Simulation summary

crystal	symmetry	system	experiment	theory	remark	result
cadmium hafnate	R-3	-	-	DFT-LDA	-	calculated smallest direct gap 3.027 eV
delta-GaSe	P63mc	+1.5% shear strain between [1-100] and [11-20]	unstrained GaSe (hexagonal, P63/mmc): electron mass = 0.5 m_e (in the basal plane)	GAM	-	mean electron effective mass 0.13 electron masses
GeHf3Ni2Si3	Cm	-	-	r2SCAN-L	doubtful: it includes the strain energy of another functional's geometry	formation energy -0.7 eV per atom
AuFe8	Immm	in the ferromagnetic phase	-	GGA-PBEsol	-	net magnetic moment 2.2 μB per atom
ordered Si0.5Sn0.5	P-3m1	-	-	evGW@r2SCAN	doubtful	calculated band gap 0.8 eV
AsO8Sc2V	I-4	-	-	DFT-LDA	-	calculated band gap 2.6 eV
MoPt2	Immm	-	-	PBEsol+DMFT	-	largest lasting moment of a d shell in the paramagnet 0.123 μB; largest instantaneous moment of a d shell 1.786 μB; mass enhancement of the quasiparticles 1.079
LaMn2NSi	Cmcm	-1.5% uniaxial strain parallel to [100]	-	HSE	-	net magnetic moment 0.0 μB per atom
C2H12Ga2N2	P2_1/c	-	-	rVV10	-	volume 9 Å³ per atom
S4ScTa	P2/m	under biaxial strain of +1.6% in the (100) plane	-	r2SCAN+D3(BJ)	-	volume 22 Å³ per atom
Se4Sn2Te2Ti	C2/m	under biaxial strain of -2% in the (001) plane	-	r2SCAN+rVV10	-	volume 27 Å³ per atom
Au6Bi3SbSn2	Amm2	+0.8% uniaxial strain parallel to [001]	-	GGA-PBEsol	-	calculated band gap 0.0 eV